DFT results

Calculations on Ni(CH3C(CH2)CH3)(tmeda)Cl adsorbed on Al-terminated Ni2Al3(10-11) (tmeda: tetramethylethylenediamine) with rev-vdW-DF2 (remark: a pose with a barely broken bond is lower; some starts fell apart, so it may be short-lived) yield a shortest bond from adsorbate Cl to surface Al of 2.31 Å, a longest Ni-C bond length within the adsorbate of 2.00 Å, a longest C-C bond length within the adsorbate of 1.52 Å, a longest Ni-N bond length within the adsorbate of 2.19 Å, a longest C-N bond length within the adsorbate of 1.48 Å and a Ni-Cl bond length within the adsorbate of 2.33 Å.
With DFT-HSE06, we obtain for Ca incorporated on the Ga sublattice adjacent to a Ga vacancy in wurtzite GaN (net spin 0 μB at charge 0 and 1 μB at charge -1) a mass-weighted displacement ΔQ between the charge states (0/-1) of 2.21 amu^½ Å and a largest displacement of an atom between the charge states (0/-1) of 0.13 Å.
With r2SCAN+rVV10, we obtain for the band of the O-H stretch of hydrogen-bonded OH bonded to two Al and Hf (the higher in wavenumber of 2 such; one mode per cell) at the reacting site after the step O-H* + Hf(OMe)4 → O-Hf(OMe)3* + MeOH on hydroxyl-terminated α-Al2O3(0001) (15.3 μ-OH/nm²) (1.4 nm² cell) (remark: the product may have lower forms) a mean length of the stretching bonds of 0.968 Å, a Cartesian force constant between the bond's two atoms (along the bond) of 46.0 eV/Å² and a hydrogen-bond length from H to O of 2.11 Å.
With LAK on r2SCAN geometries, we obtain for an O atom (bonded to 3 Ga; 3.45 Å from the defect) at an O vacancy (charge +2; the missing O was bonded to 3 Ga; nearest metals Ga at 2.2 Å, Ga at 2.5 Å, Ga at 2.6 Å, Ga at 2.8 Å and Ga at 3.1 Å) in indium gallium oxide (amorphous, 2 In per 1 Ga) (remark: such values missed their lab check; a learned potential made the glass; the structure isn't a minimum in HSE06) a quadrupole coupling C_Q of ¹⁷O of 6.25 MHz.
With rev-vdW-DF2, we obtain for the band of the Al-O stretch of OH bonded to Al and In (mixed with the Al-O stretch of OH bonded to Al and Zn; one mode per cell) at the reacting site after the step O-AlCl2* + H2O → O-AlCl(OH)* + HCl (earlier: AlCl3 monomer binds at O-H and loses Cl as HCl) on amorphous InGaZnO4 with 6.9 OH/nm² (1.2 nm² cell) (remark: not checked against measurements; one small patch, and a learned potential made the glass; the product may have lower forms) an infrared intensity (per cell, field normal to the surface) of 1.4 km/mol.
With transition-state theory on PBEsol, we obtain for a single W adatom on Cu(100) with Cr in a quarter of its top layer (remark: not checked against measurements; a lower route may have been missed; the adatom is metastable, as it's lower once it enters or rearranges the surface; functionals disagree on its spin; the added element's arrangement is assumed; the prefactor is assumed, and may be tenfold off) a rate per path of exchange with a surface atom (25 °C) of 14 s⁻¹, a rate per path of exchange with a surface atom (100 °C) of 3800 s⁻¹, a rate per path of exchange with a surface atom (250 °C) of 2.5e+06 s⁻¹ and a rate per path of exchange with a surface atom (400 °C) of 9.7e+07 s⁻¹.
With ωB97M-V/SMD//B3LYP-D4, we obtain for the aqueous oxidation of the Si-Si bond of Si(OH)3-SiH2OH (a cluster model of silicon) by H2O2 (3 further explicit waters, etchant at 1 mol/L, multistep oxidation) (remark: this method missed its lab check) an electronic energy of the product complex relative to the separated reactants of -643.1 kJ/mol.
With DFT-r2SCAN, we obtain for Si incorporated on the In sublattice adjacent to a native O interstitial in cubic In2O3 (charge +1, C1 symmetry) a mean distance from Si to 4 O neighbours (for the defect's Si) of 1.729 Å, a bond length O-O (at the defect) of 1.474 Å and a net spin moment of 0 μB.
With r2SCAN molecular dynamics, we obtain for one impact of a neutral 50 eV Ar atom on α-quartz SiO2(0001) with 9.7 geminal silanols per nm², after 6.3 exchanges per nm² of OH for Cl (incident along the normal, on a line that passes 1.52 Å from Cl 0.7 Å above the top and 1.33 Å from O 2.2 Å below the top, slab at 0 K, depths below the host's highest atom, negative above it) (remark: the total energy wasn't well conserved; one trajectory, not a mean) a gain in potential energy (at 441.3 fs) of 12.87 eV.
With DFT-r2SCAN, we obtain for Ru substituting for Ti at the coincidence interface of C54 TiSi2(001) with Ru(0001) (most stable site, one solute atom per 0.79 nm², matched at 1:3 surface cells, rotated by 29.9°, Ru strained by 2% and 1.4%, with a the shortest axis and c the longest) (remark: an idealized interface, with no sites tried inside the Ru) a shortest Ru-Si distance from the solute of 2.37 Å, a shortest Ru-Ru distance from the solute of 2.78 Å, a shortest Ru-Ti distance from the solute of 3.00 Å, a Bader charge of the Ru solute of -0.80 e, a Hirshfeld magnetic moment of the Ru solute of 0.00 μB and a Voronoi volume of the Ru solute of 13.4 Å³.
With DFT-r2SCAN, we obtain for vanadium incorporated on the Si sublattice adjacent to a native C interstitial in 4H-SiC [P63mc] (4H polytype, charge +3, Cs symmetry, local vibrational mode: the highest of 4, an asymmetric C-C-C stretch) a share of the mode's kinetic energy (on the defect's C) of 0.68, a share of the mode's kinetic energy (on a C 1.41 Å from the defect's C, the higher in share of 2 such) of 0.21, a share of the mode's kinetic energy (on a C 1.41 Å from the defect's C, the lower in share of 2 such) of 0.09 and an angle of the motion from the c axis (for the defect's C) of 21 degrees.
With DFT-r2SCAN, we obtain for the polar Pca2₁ phase of Hf0.5Zr0.5O2 with 12.5 cat.% Tm and compensating vacancies on 3.12% of O sites (stress-free, one quasi-random Hf14Zr14Tm4O62 cell) (remark: not checked against measurements) a Hill bulk modulus of 205 GPa and a Hill shear modulus of 90 GPa.